[r²SCAN+rVV10] initially bare α-Al2O3(0001), after replacing 5.1 O per nm² by 2 F each, 1.37 nm² cell: highest occupied level of the slab's upper half (relative to vacuum) = -8.28 eV, lowest unoccupied level of the slab's upper half (relative to vacuum) = -2.11 eV
[PBEsol at r²SCAN's lattice] cubic gallium phosphide, nitrogen atom occupying a phosphorus lattice site, 0 charge state, T_d symmetry: mean distance from N to 4 Ga neighbours (for the defect's N, 64-site cell, one k-point) = 2.062 Å
[r²SCAN+rVV10] (112̄0) face of alpha-AlF₃, ligand transfer F* + TiCl4 → Cl* + TiFCl3, which hands Cl to a top Al atom (originally bonded to 5 F), surface unit cell of 1.39 nm²: Cl-Al distance at the transition state (a bond that the reaction forms) = 2.23 Å, Ti-F distance at the transition state (a bond that the reaction forms) = 1.97 Å, Ti-Cl distance at the transition state (a bond that the reaction breaks) = 2.82 Å, F-Al distance at the transition state (a bond that the reaction breaks) = 1.80 Å, lower bound on the transition state's imaginary frequency = 37 cm-1
[PBEsol] hafnium oxide (HfO₂) (#14), baddeleyite-type, a < b < c setting, β = 100°, [001] compression with zero transverse and shear stresses: true compressive stress (at 0.8% compressive strain) = 1.51 GPa, true compressive stress (at 2% compressive strain) = 3.69 GPa, true compressive stress (at 4% compressive strain) = 7.18 GPa, true compressive stress (at 6% compressive strain) = 10.6 GPa, true compressive stress (at 8% compressive strain) = 13.8 GPa, true compressive stress (at 10% compressive strain) = 16.5 GPa
[HISS] H interstitial near the amorphous Al₂O₃/amorphous InGa₃Zn₂O₈ interface, depth of 0.6 Å in amorphous InGa₃Zn₂O₈ from interface 1, 1 O neighbor(s) in charge state +1, 1 Ga and 1 Zn neighbor(s) in charge state -1 (remark: one site in one model; a metastable level in HSE06; the glass itself may hold the carrier; the H stays a proton, with its electrons on the stack's own atoms; not converged with the cell's size; its depth differs with its charge; the same calculation in HSE06 missed its lab check): transition level above valence band of amorphous InGa3Zn2O8 (0/-1) = 3.12 eV
[PBEsol ΔSCF on r²SCAN geometries] InGaZnO4 (P2/m), Ga on Zn's site next to N on O's site, Ga and Zn ordered in rows, charge 0, on the O site with 2 Ga at 1.89 to 1.90 Å and 2 Zn at 1.99 to 2.34 Å, atom: O with 1 Ga at 2.00 Å and 3 In at 2.17 to 2.19 Å, 2.0 Å from the defect (remark: such values missed their lab check): core-level O 1s binding-energy shift (relative to the same site in the perfect crystal) = 0.05 eV, core-level O 1s binding-energy shift (relative to the mean over O's sites in the perfect crystal) = -0.18 eV
[PBEsol] polar orthorhombic (Pca21) HfO2 with Y on 3.12% of the cation sites, Gd on 3.12% of the cation sites and compensating vacancies on 1.56% of the O sites, stress-free, one quasi-random Hf30YGdO63 cell: mean static permittivity (at fixed strain) = 22.4, static permittivity along the long axis a (at fixed strain) = 19.9, static permittivity along b (at fixed strain) = 24.2, static permittivity along the polar axis c (at fixed strain) = 23.2
[PBEsol on rescaled r²SCAN geometries] added carbon atom in amorphous Ta₄N₅, in one cell, at the highest saddle of the easiest endless path, with nearby atoms N 1.50, Ta 2.02, Ta 2.06, Ta 2.37 Å away, without zero-point energy (remark: not checked against measurements; for H in metallic glasses such barriers are mostly above the measured ones; a learned potential made the glass): activation energy of permeation (per atom, from diamond) = 3.52 eV, activation energy of diffusion = 3.26 eV